Computed values

According to revPBE, a freestanding sheet of NbS₂ has a density of states N(E) averaged over approximately E_F ± 0.2 eV of 0.907 states/eV per atom. According to DFT-PBEsol, ordered InP₀.₅Sb₀.₅ [No. 160] (+0.8% (112̄0) biaxial strain) has a density of states N(E) averaged over approximately E_F ± 0.2 eV of 0.054 states/eV per atom, an elastic strain energy of 1.133 meV/atom and a half-trace of the in-plane stress tensor (compression negative) of 0.767 GPa. According to DFT-r2SCAN, NbW₂Si₆ [No. 69] ([001] axis strained uniaxially by +2%) has a density of states N(E) averaged over approximately E_F ± 0.2 eV of 0.254 states/eV per atom. According to MS2, YbReMnSb₂ [No. 156] (4 GPa) (remark: 4f moments left out) has a density of states N(E) averaged over approximately E_F ± 0.2 eV of 0.395 states/eV per atom, a spin polarization near the Fermi level of 47.08 % and a largest local spin magnetic moment μ_spin of 2.407 μ_B. According to WC, WTaGe₂Si₂ [No. 123] has a density of states N(E) averaged over approximately E_F ± 0.2 eV of 0.246 states/eV per atom. At the DFT-PBE level, IrPt7 [Cmmm] (-0.5% biaxial strain in the (001) plane) shows a density of states N(E) averaged over approximately E_F ± 0.2 eV of 1.622 states/eV per atom. At the DFT-PBEsol level, Ag₄Cu₃Al [No. 25] (+3% (100) biaxial strain) shows a density of states N(E) averaged over approximately E_F ± 0.2 eV of 0.329 states/eV per atom, an elastic strain energy of 13.77 meV/atom and a half-trace of the in-plane stress tensor (compression negative) of 5.096 GPa. At the DFT-PBE level, AgZn [No. 221] (in the unit cell of AgCd) shows a density of states N(E) averaged over approximately E_F ± 0.2 eV of 0.285 states/eV per atom and a mean Fermi velocity ⟨v_F⟩ of 13.53 10⁵ m/s. At the DFT-r2SCAN level, TaW₄CN₄ [No. 187] shows a density of states N(E) averaged over approximately E_F ± 0.2 eV of 0.367 states/eV per atom. According to vdW-DF-cx, CsInMoS₄ [No. 216] (in the unit cell of CsLiMoS₄) has a density of states N(E) averaged over approximately E_F ± 0.2 eV of 0.710 states/eV per atom. According to DFT (LDA), hexagonal Ni2In [P63/mmc] (remark: doubtful) has a density of states N(E) averaged over approximately E_F ± 0.2 eV of 0.649 states/eV per atom. According to DFT-PBEsol, ordered Sn₀.₃Ge₀.₃Si₀.₄ [No. 44] (-1.5% (001) biaxial strain) has a density of states N(E) averaged over approximately E_F ± 0.2 eV of 0.083 states/eV per atom, an elastic strain energy of 4.198 meV/atom and a half-trace of the in-plane stress tensor (compression negative) of -1.682 GPa. According to DFT (LDA), MnVN₂Br₂ [No. 187] (+1.5% equibiaxial strain in (0001), other strain components zero) has a density of states N(E) averaged over approximately E_F ± 0.2 eV of 0.501 states/eV per atom, a spin polarization near the Fermi level of 23.02 % and a largest local spin magnetic moment μ_spin of 4.146 μ_B. At the DFT-PBEsol level, PbSi₄CGe₄ [No. 160] shows a density of states N(E) averaged over approximately E_F ± 0.2 eV of 0.232 states/eV per atom. According to DFT-PBEsol, NiCu₂ [No. 12] (remark: doubtful) has a density of states N(E) averaged over approximately E_F ± 0.2 eV of 0.717 states/eV per atom. At the DFT-PBE level, TaWS₃Te [No. 156] shows a density of states N(E) averaged over approximately E_F ± 0.2 eV of 0.424 states/eV per atom.